DFT results

α-CsCl [Pm-3m]; DFT-PBE; isotropic shear modulus μ (Hill approximation): 10.41 GPa; Young's modulus E in the Hill approximation: 26.99 GPa; second-order elastic constant C11: 41.32 GPa; second-order elastic constant C12: 12.45 GPa; second-order elastic constant C44: 8.34 GPa; Poisson's ratio from the Hill-averaged bulk and shear moduli: 0.296; vs experimental value: shear modulus = 10.1 GPa, Young's modulus = 25 GPa (cubic, polycrystal, 293 K), C11 = 36.4 GPa (cesium chloride), C12 = 8.82 GPa (CsCl type, single crystal, 298 K), C44 = 8 GPa (single crystal, 293 K, ultrasonic), Poisson's ratio = 0.266 (298 K, adiabatic, Hill average of single-crystal elastic constants, ultrasonic)
ZnCdTe2 [P-4m2, No. 115]; DFT-PBEsol; isotropic shear modulus μ (Hill approximation): 18.03 GPa; Young's modulus E in the Hill approximation: 47.88 GPa; second-order elastic constant C11: 74.52 GPa; second-order elastic constant C12: 25.27 GPa; second-order elastic constant C13: 38.91 GPa
BaMg2Sb2 [C2/m]; DFT-PBEsol; isotropic shear modulus μ (Hill approximation): 25.75 GPa; Young's modulus E in the Hill approximation: 63.48 GPa; Poisson's ratio from the Hill-averaged bulk and shear moduli: 0.233; isotropic aggregate VP: 4.049 km/s; transverse sound velocity vt of the polycrystalline aggregate: 2.390 km/s; θD^el: 249.3 K
zinc blende SnGe; DFT-PBEsol; isotropic shear modulus μ (Hill approximation): 31.00 GPa; Young's modulus E in the Hill approximation: 77.85 GPa; second-order elastic constant C11: 82.71 GPa; second-order elastic constant C12: 38.34 GPa; second-order elastic constant C44: 38.78 GPa; Poisson's ratio from the Hill-averaged bulk and shear moduli: 0.256
body-centered cubic niobium, P = 8 GPa; PET-OMAD-S (machine-learned potential); isotropic shear modulus μ (Hill approximation): 26.64 GPa; Young's modulus E in the Hill approximation: 76.08 GPa; second-order elastic constant C11: 232.9 GPa; second-order elastic constant C12: 147.6 GPa; second-order elastic constant C44: 19.26 GPa; Poisson's ratio from the Hill-averaged bulk and shear moduli: 0.428; vs experimental value: Nb (Im-3m): Poisson's ratio = 0.397 (293 K, isotropic aggregate); Nb (Im-3m) at ambient pressure: Young's modulus = 103 GPa, C12 = 135 GPa (single crystal, 300 K); Nb (bcc, Im-3m) at ambient pressure: shear modulus = 39 GPa, C11 = 246.5 GPa (single crystal, 300 K), C44 = 28.7 GPa (single crystal, adiabatic)
fcc lanthanum; PET-OMAD-S (machine-learned potential); isotropic shear modulus μ (Hill approximation): 1.61 GPa; Young's modulus E in the Hill approximation: 4.74 GPa; second-order elastic constant C11: 30.51 GPa; second-order elastic constant C12: 26.46 GPa; second-order elastic constant C44: 1.39 GPa; Poisson's ratio from the Hill-averaged bulk and shear moduli: 0.472; vs experimental value: C11 = 34.5 GPa (fcc, single crystal, 298 K, metastable fcc phase), C12 = 20.4 GPa (fcc, single crystal, 298 K, metastable fcc phase), C44 = 18 GPa (fcc), Poisson's ratio = 0.28 (fcc, polycrystal, derived from measured elastic moduli); La (P63/mmc): Young's modulus = 38.4 GPa (low reliability); La (dhcp, P63/mmc): shear modulus = 14.9 GPa
Hf2NbCN2 [I4mm]; PET-OMAD-S (machine-learned potential); isotropic shear modulus μ (Hill approximation): 157.5 GPa; Young's modulus E in the Hill approximation: 393.3 GPa; second-order elastic constant C11: 465.5 GPa; second-order elastic constant C12: 218.9 GPa; second-order elastic constant C13: 107.2 GPa; second-order elastic constant C33: 549.8 GPa
AlB2N2P [P3m1], -1% biaxial strain in the (0001) plane; DFT-PBEsol; isotropic shear modulus μ (Hill approximation): 106.2 GPa; Young's modulus E in the Hill approximation: 273.1 GPa; second-order elastic constant C11: 356.9 GPa; second-order elastic constant C12: 134.8 GPa; second-order elastic constant C13: 102.3 GPa; second-order elastic constant C33: 537.1 GPa
Sc2GaN3 [I4/mmm], -4.5% uniaxial strain along [001]; DFT-PBEsol; isotropic shear modulus μ (Hill approximation): 147.1 GPa; Young's modulus E in the Hill approximation: 361.5 GPa; second-order elastic constant C11: 377.5 GPa; second-order elastic constant C12: 58.58 GPa; second-order elastic constant C13: 165.5 GPa
L12 AuAg3; PET-OMAD-S (machine-learned potential); isotropic shear modulus μ (Hill approximation): 41.59 GPa; Young's modulus E in the Hill approximation: 112.1 GPa; second-order elastic constant C11: 161.5 GPa; second-order elastic constant C12: 103.4 GPa; second-order elastic constant C44: 52.93 GPa; Poisson's ratio from the Hill-averaged bulk and shear moduli: 0.348
LiIrIn2 [Fm-3m]; PET-OMAD-S (machine-learned potential); isotropic shear modulus μ (Hill approximation): 37.86 GPa; Young's modulus E in the Hill approximation: 101.9 GPa; second-order elastic constant C11: 129.1 GPa; second-order elastic constant C12: 100.1 GPa; second-order elastic constant C44: 70.37 GPa; Poisson's ratio from the Hill-averaged bulk and shear moduli: 0.345
SnPdAuIn [P3m1, No. 156]; SevenNet-0 (machine-learned potential); isotropic shear modulus μ (Hill approximation): 11.40 GPa; Young's modulus E in the Hill approximation: 32.64 GPa; second-order elastic constant C11: 85.94 GPa; second-order elastic constant C12: 76.43 GPa; second-order elastic constant C13: 65.96 GPa; second-order elastic constant C33: 132.5 GPa
NbTi2CN2 [P3m1, No. 156]; PET-OMat-S (machine-learned potential); isotropic shear modulus μ (Hill approximation): 149.3 GPa; Young's modulus E in the Hill approximation: 377.1 GPa; second-order elastic constant C11: 461.5 GPa; second-order elastic constant C12: 160.1 GPa; second-order elastic constant C13: 178.2 GPa; second-order elastic constant C33: 427.9 GPa
Sr2TeSe [P4/mmm, No. 123]; DFT-PBEsol; isotropic shear modulus μ (Hill approximation): 24.80 GPa; Young's modulus E in the Hill approximation: 61.55 GPa; ω_max(Γ) of the simulation cell: 154.3 cm-1; E_mix (ref. SrSe and SrTe, both Fm-3m): 39.85 meV/atom; Poisson's ratio from the Hill-averaged bulk and shear moduli: 0.241; isotropic aggregate VP: 3.899 km/s
Al2MoZr3N2 [P3m1, No. 156]; MACE-MPA-0 (machine-learned potential); isotropic shear modulus μ (Hill approximation): 70.50 GPa; Young's modulus E in the Hill approximation: 180.6 GPa; second-order elastic constant C11: 215.0 GPa; second-order elastic constant C12: 79.33 GPa; second-order elastic constant C13: 104.6 GPa; second-order elastic constant C33: 234.0 GPa
cubic zinc selenide, uniaxially strained by -1% along [111]; DFT-PBEsol; isotropic shear modulus μ (Hill approximation): 28.71 GPa; Young's modulus E in the Hill approximation: 75.43 GPa; strain energy: 0.848 meV/atom; Poisson's ratio from the Hill-averaged bulk and shear moduli: 0.314; isotropic aggregate VP: 4.424 km/s; vs experimental value: unstrained ZnSe (F-43m): shear modulus = 29.1 GPa, longitudinal speed of sound = 4.58 km/s; unstrained ZnSe (zinc blende, F-43m): Poisson's ratio = 0.28; unstrained ZnSe (zincblende, F-43m): Young's modulus = 67 GPa
rock salt sodium iodide; DFT-PBE; isotropic shear modulus μ (Hill approximation): 8.33 GPa; Young's modulus E in the Hill approximation: 21.11 GPa; second-order elastic constant C11: 29.57 GPa; second-order elastic constant C12: 7.92 GPa; second-order elastic constant C44: 6.98 GPa; vs experimental value: shear modulus = 8.5 GPa (polycrystal, 298 K), Young's modulus = 21.85 GPa (NaCl structure, polycrystal, 298 K, Voigt-Reuss-Hill average of single-crystal constants, from single-crystal elastic constants), C11 = 30.25 GPa, C12 = 8.8 GPa (295 K), C44 = 7.33 GPa (cubic, single crystal)
Al2GaP2Sb [Cm, No. 8]; DFT-PBEsol; isotropic shear modulus μ (Hill approximation): 40.22 GPa; Young's modulus E in the Hill approximation: 101.8 GPa; Poisson's ratio from the Hill-averaged bulk and shear moduli: 0.266; HV (empirical estimate): 6.074 GPa; isotropic aggregate VP: 5.828 km/s
Mo3Nb [Cmmm, No. 65]; PET-MAD-S 1.6 (machine-learned potential); isotropic shear modulus μ (Hill approximation): 83.65 GPa; Young's modulus E in the Hill approximation: 214.6 GPa; Poisson's ratio from the Hill-averaged bulk and shear moduli: 0.283; isotropic aggregate VP: 5.334 km/s; transverse sound velocity vt of the polycrystalline aggregate: 2.936 km/s; θD^el: 384.3 K
BSb [F-43m]; DFT-PBEsol; isotropic shear modulus μ (Hill approximation): 85.81 GPa; Young's modulus E in the Hill approximation: 202.8 GPa; second-order elastic constant C11: 192.7 GPa; second-order elastic constant C12: 63.05 GPa; second-order elastic constant C44: 103.5 GPa; ω_max(Γ) of the simulation cell: 629.8 cm-1
fcc lead; PET-OMAD-S (machine-learned potential); isotropic shear modulus μ (Hill approximation): 8.08 GPa; Young's modulus E in the Hill approximation: 22.67 GPa; second-order elastic constant C11: 44.47 GPa; second-order elastic constant C12: 36.15 GPa; second-order elastic constant C44: 12.58 GPa; ω_max(Γ) of the simulation cell: 59.06 cm-1; vs experimental value: shear modulus = 5.4 GPa (polycrystal, rolled), Young's modulus = 16 GPa, C11 = 46.6 GPa (fcc, 298 K), C12 = 40.3 GPa (single crystal, 298 K), C44 = 14.9 GPa (single crystal, 298 K, adiabatic)
Sn3SrTe4 [Pm-3m, No. 221]; DFT (LDA); isotropic shear modulus μ (Hill approximation): 25.23 GPa; Young's modulus E in the Hill approximation: 64.52 GPa; ω_max(Γ) of the simulation cell: 165.2 cm-1; Poisson's ratio from the Hill-averaged bulk and shear moduli: 0.279; isotropic aggregate VP: 3.615 km/s; transverse sound velocity vt of the polycrystalline aggregate: 2.003 km/s
wurtzite CdTe [P63mc]; PET-OMAD-S (machine-learned potential); isotropic shear modulus μ (Hill approximation): 13.04 GPa; Young's modulus E in the Hill approximation: 35.33 GPa; second-order elastic constant C11: 57.93 GPa; second-order elastic constant C12: 33.95 GPa; second-order elastic constant C13: 27.89 GPa; second-order elastic constant C33: 68.59 GPa; vs experimental value: CdTe (F-43m): shear modulus = 13.9 GPa (polycrystal); CdTe (zincblende, F-43m): Young's modulus = 37 GPa
ScYN2 [P-4m2, No. 115], lattice fixed to that of YGaN2; PET-OMat-S+D3(BJ) (machine-learned potential); isotropic shear modulus μ (Hill approximation): 19.49 GPa; Young's modulus E in the Hill approximation: 56.28 GPa; second-order elastic constant C11: 231.8 GPa; second-order elastic constant C12: 140.9 GPa; second-order elastic constant C13: 174.1 GPa; second-order elastic constant C33: 167.0 GPa